Computed values

Compound & Symmetry & Case & Theory & Remark & Result \\
\hline
bare Cu(111) & - & band of the symmetric Cu-O stretch of O bonded to three Cu (one mode per cell) at the reacting site after the step MoO2Cl2 → MoOCl2* + O*, 0.9 nm² cell & GGA-PBEsol & the product may have lower forms & mean length of the stretching bonds 1.869 Å \\
2×1-reconstructed Si$_{0.5}$Ge$_{0.5}$(100) surface, one Cl per dimer atom & - & etch step (*Si)SiCl3 + H(g) → *Si• + SiHCl3(g) (H• breaking the last Si-Si back bond; once the site has reacted with 2 Cl2), initial coordination shell of one Si at the site: 3 Cl at 2.05, 2.06 and 2.06 Å, 1 Si at 2.46 Å, supercell area 1.22 nm² & HSE06-D3(BJ)//r2SCAN+rVV10 with a ωB97M-V cluster correction & r2SCAN+rVV10 missed its lab check on barriers; includes the strain of a crowded layer; one random arrangement of the alloy; semilocal DFT tends to lower or remove radicals' barriers; the saddle covers only part of the step & activation barrier (from the adsorbed state) 0.46 eV; transition-state energy (relative to the separated reactants) 0.49 eV \\
FeSi-type ruthenium monosilicide & - & Pd in an interstitial position (Pd$_{i}$) & DD-RSH-CAM & an unsure finite-size correction; a lower state may be missing; spin-orbit coupling matters here, and is left out; may be too deep; less sure for a partly filled d or f shell; this method missed its lab check & transition level above valence band (0/-1) 0.20 eV; transition level below conduction band (0/-1) 0.26 eV \\
amorphous InGaZnO$_4$ slab bearing 6.9 OH per square nanometer of surface & - & band of the O-H stretch of OH bonded to Ga (one mode per cell) at the reacting site before the step O-ZrCl3* + H2O → O-ZrCl2(OH)* + HCl (earlier: ZrCl4 binds at O-H and loses Cl as HCl), cell area 1.2 nm² & rev-vdW-DF2 & one small patch, and a learned potential made the glass; other bonds also changed, which the equation doesn't show & mean length of the stretching bonds 0.974 Å \\
cubic Y2O3 & Ia-3 & Al on Y's site next to N on O's site, charge -1, on the Y site with 6 O at 2.25 to 2.33 Å, atom: N with 1 Al at 1.91 Å and 3 Y at 2.32 to 2.38 Å, part of the defect & r²SCAN & - & Bader charge of N (ground state) -2.07 e \\
one Br atom on free-standing pristine graphene & - & - & r2SCAN+rVV10 & r2SCAN+rVV10 missed the one such barrier measured; bonds of the sheet break open; the atom probably desorbs more easily than it passes & barrier to pass through the sheet from where it lands 14.97 eV \\
fluorinated α-Al$_2$O$_3$(0001) with 10.2 F/nm² & - & ligand transfer F* + B(CH3)3 → CH3* + BF(CH3)2, which hands CH3 to a top Al atom (originally bonded to 2 O and 2 F), 1.37 nm² surface cell & RPBE//r2SCAN+rVV10 & r2SCAN+rVV10 missed its lab check on barriers; a more strongly bound state lies off this path; the starting site has a lower form & overall barrier (largest rise from any state to a later one, desorption included) 0.94 eV \\
amorphous Ga-Zn oxide (Ga:Zn = 1:2) & - & Zn atom (bonded to 4 O; 2.83 Å from the defect) at interstitial H (charge -1; as a hydroxyl; nearest metals Zn at 2.5 Å, Ga at 2.5 Å, Zn at 2.6 Å, Ga at 2.7 Å and Zn at 2.8 Å) & r²SCAN & such values missed their lab check; a learned potential made the glass; it may ionize in a larger cell; metals trap two of the electrons, and in HSE06 such forms are almost never as stable as charge +1 & quadrupole coupling C_Q of ⁶⁷Zn 21.2 MHz; field-gradient asymmetry η 0.87 \\